Computed values

Formula, Symmetry, System, Method, Remark, Substitution energy [eV]
4H-ZnS, P63mc, "Ge substituting for S (site 1 of 2), 1 in 16", r²SCAN+D3(BJ)-ATM, -, 4.61
cubic perovskite KNiF3, -, "Tl(K), 1 in 6", r2SCAN, -, 2.51
wurtzite InN, P63mc, "Nb substituting for In, 1 in 18", MS0, doubtful: it includes the strain energy of another functional's geometry, -1.71
Ir7Co, "Fm-3m, No. 225", "Rh(Co), 1 in 4", MACE-MPA-0 (machine-learned potential), -, -0.18
Hf5Se7Te3, P3m1, "Sn substituting for Hf (site 5 of 5), 1 in 15", MACE-MPA-0 (machine-learned potential), doubtful: it includes the strain energy of another functional's geometry, 3.00
La2Cu2Ga, "P4/mbm, No. 127", "Ge(Ga), 1 in 6", HSE06, doubtful: it includes the strain energy of another functional's geometry, -0.35
Sr2Ti2Sb2OF2, I4/mmm, "Sn substituting for Sb, 1 in 8", PBEsol, -, 0.78
Sc4Ru3Pd, "P4/mmm, No. 123", "Cu(Pd), 1 in 4", HSE06, -, 1.47
HfZr2TiN2, "Amm2, No. 38", "C(N) (next to 2 Hf, 2 Ti and 2 Zr), 1 in 8", MS1, doubtful: it includes the strain energy of another functional's geometry, 1.72
CaAl2Si2, "P63/mmc, No. 194", "Ge(Si), 1 in 12", HSE06, -, -0.27
tetragonal VIr, -, "Cr(Ir), 1 in 16", PET-OMat-S (machine-learned potential), -, 1.45
CaPt3B, "P4mm, No. 99", "O(B), 1 in 8", r2SCAN, doubtful, 1.02
HfMnPd6, "P4/mmm, No. 123", "Li(Pd) (next to 4 Hf and 8 Pd), 1 in 24", r2SCAN, -, 0.31
Y3AlO, Pm-3m, "Ta substituting for Y, 1 in 24", LDA, doubtful: it includes the strain energy of another functional's geometry, 2.35
Pd3CuSe6, "R3, No. 146", "S(Se) (site 1 of 2), 1 in 24", PBEsol, -, 0.02
Y2Ir3Rh, R-3m, "Co substituting for Rh, 1 in 4", LDA, doubtful: it includes the strain energy of another functional's geometry, 0.50
Rb5CoTeO2, "P4/mmm, No. 123", "Ba(Rb) (10-fold site), 1 in 20", HSE06, -, -0.40
InGa5N2As4, Pm, "Bi substituting for As (site 3 of 4), 1 in 8", LDA, doubtful: it includes the strain energy of another functional's geometry, 1.33
BaSi2, P6/mmm, "Rb substituting for Ba, 1 in 12", HSE06, doubtful: it includes the strain energy of another functional's geometry, 1.78
Zr5CoPb3, P63/mcm, "Cu substituting for Co, 1 in 4", LDA, doubtful: it includes the strain energy of another functional's geometry, 0.08
Tl2Pt2O7, "Fd-3m, No. 227", "Pb(Tl), 1 in 8", r²SCAN+rVV10, -, -0.15
Ca2Pt3Cu, "R-3m, No. 166", "Li(Cu), 1 in 4", PET-OMat-S (machine-learned potential), -, -0.23
TiRh3, "Pm-3m, No. 221", "As(Ti), 1 in 8", r²SCAN+SOC, -, 2.01
Mg3La3PdAu2, "P31m, No. 157", "Y(La), 1 in 9", HSE06, -, -0.06
TiCoSi4, R-3m, "Ge substituting for Si (6-fold site), 1 in 16", r2SCAN, -, 0.64
K3H2F, "I4/mmm, No. 139", "Cl(F), 1 in 9", r2SCAN, -, 1.59
LaAg3Al2, "P6/mmm, No. 191", "Zn(Al), 1 in 12", r²SCAN+D3(BJ), -, 0.14
HfPtAl, P-62c, "Sc substituting for Hf, 1 in 12", r2SCAN, -, -0.29
Ti5CrN6, "C2/m, No. 12", "W(Ti) (site 3 of 3), 1 in 15", PBEsol, not the ground state, 3.34
ScCu9Ga2, "R-3m, No. 166", "In(Ga), 1 in 8", PET-OMAD-S (machine-learned potential), -, 0.00
CoPt7Ni6, C2/m, "Cu substituting for Pt (site 1 of 4), 1 in 21", PET-OMat-S (machine-learned potential), -, 0.15
Zr3Pd4Ge2Si2, C2/m, "Ga substituting for Si, 1 in 6", r2SCAN, -, 0.39